{"formula": "orthorhombic GeS₂", "sg": "Fdd2", "case": "substitutional Mn impurity at the Ge site (site 1 of 2), substituted fraction x = 1/12", "xc": "r2SCAN+rVV10", "remark": "doubtful: it includes the strain energy of another functional's geometry", "substitutional energy [eV]": 0.05}
{"formula": "Nb8Fe2PdSb4", "sg": "C2", "case": "Hf substituting for Nb, 1 in 16", "xc": "r2SCAN meta-GGA", "substitutional energy [eV]": -0.39}
{"formula": "orthorhombic Ba₂Au₃CuAs₄", "sg": "C222", "case": "substitutional Ge impurity at the As site (site 3 of 3), substituted fraction x = 1/12", "xc": "PET-MAD-S 1.6 (machine-learned potential)", "substitutional energy [eV]": 0.42}
{"formula": "rhombohedral Cs₂InBiI₆", "sg": "R-3", "case": "substitutional Sn impurity at the Bi site, substituted fraction x = 1/4", "xc": "r2SCAN+rVV10+SOC", "remark": "doubtful: it includes the strain energy of another functional's geometry", "substitutional energy [eV]": -0.62}
{"formula": "tetragonal Sn₃Te", "sg": "P4/mmm", "case": "substitutional I impurity at the Te site, substituted fraction x = 1/8", "xc": "PET-MAD-S 1.6 (machine-learned potential)", "substitutional energy [eV]": 0.11}
{"formula": "tetragonal Sr₂SnO₄", "sg": "P4₂/ncm", "case": "substitutional Na impurity at the Sn site, substituted fraction x = 1/4", "xc": "MS0", "remark": "doubtful: it includes the strain energy of another functional's geometry", "substitutional energy [eV]": 6.03}
{"formula": "BiSb5Se2Te7", "sg": "P3m1", "case": "P substituting for Se (3-fold site), 1 in 6", "xc": "optB88-vdW", "remark": "doubtful: it includes the strain energy of another functional's geometry", "substitutional energy [eV]": 1.18}
{"formula": "trigonal K₂PdF₆", "sg": "P-3m1", "case": "substitutional Cu impurity at the Pd site, substituted fraction x = 1/6", "xc": "HSE06 hybrid DFT", "remark": "doubtful: it includes the strain energy of another functional's geometry", "substitutional energy [eV]": 2.32}
{"formula": "tetragonal Ir₂AuZn₃", "sg": "P4/mmm", "case": "substitutional In impurity at the Zn site (next to 4 Au, 4 Ir and 6 Zn), substituted fraction x = 1/12", "xc": "PET-OMat-S (machine-learned potential)", "substitutional energy [eV]": 0.46}
{"formula": "MnP-type PdSi", "case": "substitutional As impurity at the Pd site, substituted fraction x = 1/16", "xc": "HSE06 hybrid DFT", "substitutional energy [eV]": 3.49}
{"formula": "AlBiS2", "sg": "C2/m", "case": "Sn substituting for Al, 1 in 8", "xc": "DFT-LDA", "remark": "doubtful", "substitutional energy [eV]": 2.43}
{"formula": "monoclinic InMoO₄F", "sg": "C2/m", "case": "substitutional P impurity at the O site (site 3 of 3), substituted fraction x = 1/16", "xc": "r2SCAN meta-GGA", "substitutional energy [eV]": 5.01}
{"formula": "tetragonal Ga₄NAs₂Sb", "sg": "I-4", "case": "substitutional C impurity at the N site, substituted fraction x = 1/4", "xc": "DFT (PBEsol)", "substitutional energy [eV]": 1.77}
{"formula": "Cu2HgSiS4", "sg": "Pmn21", "case": "Au substituting for Hg, 1 in 4", "xc": "HSE06 hybrid DFT", "remark": "doubtful: it includes the strain energy of another functional's geometry", "substitutional energy [eV]": 1.32}
{"formula": "tetragonal HfZr₂NbN₄", "sg": "P4/mmm", "case": "substitutional Na impurity at the Zr site, substituted fraction x = 1/8", "xc": "r2SCAN+SOC", "remark": "doubtful", "substitutional energy [eV]": 2.00}
{"formula": "cubic ScCuZnAl", "sg": "F-43m", "case": "substitutional Y impurity at the Sc site, substituted fraction x = 1/8", "xc": "MACE-MPA-0 (machine-learned potential)", "substitutional energy [eV]": 0.19}
{"formula": "cubic HfWCr₄", "sg": "F-43m", "case": "substitutional Ti impurity at the Cr site, substituted fraction x = 1/16", "xc": "MACE-MPA-0 (machine-learned potential)", "substitutional energy [eV]": 0.29}
{"formula": "monoclinic V₆W₅Mo", "sg": "C2/m", "case": "substitutional Nb impurity at the W site (site 2 of 3), substituted fraction x = 1/10", "xc": "DFT (PBEsol)", "substitutional energy [eV]": 0.36}
{"formula": "tetragonal CdHg₂ZnTe₄", "sg": "P-42m", "case": "substitutional B impurity at the Zn site, substituted fraction x = 1/4", "xc": "DFT (PBEsol)", "remark": "doubtful", "substitutional energy [eV]": 2.61}
{"formula": "InAsS₃", "case": "substitutional P impurity at the As site in a sheet, substituted fraction x = 1/4", "xc": "vdW-DF3-opt2", "remark": "doubtful: it includes the strain energy of another functional's geometry", "substitutional energy [eV]": 0.19}
{"formula": "T′-La2CuO4", "sg": "I4/mmm", "case": "P substituting for O (4-fold site), 1 in 20", "xc": "r2SCAN meta-GGA", "substitutional energy [eV]": 6.92}
{"formula": "tetragonal Ga₂Te₅", "sg": "I4/m", "case": "substitutional Mn impurity at the Te site (4-fold site), substituted fraction x = 1/20", "xc": "DFT (PBEsol)", "substitutional energy [eV]": 0.90}
{"formula": "monoclinic Mg₂Sn₂P₃As", "sg": "C2", "case": "substitutional Ag impurity at the Mg site, substituted fraction x = 1/12", "xc": "optB88-vdW", "remark": "doubtful: it includes the strain energy of another functional's geometry", "substitutional energy [eV]": 2.30}
{"formula": "triclinic La₃Pt₃Ge", "sg": "P-1", "case": "substitutional Sb impurity at the Ge site, substituted fraction x = 1/4", "xc": "HSE06 hybrid DFT", "substitutional energy [eV]": -0.26}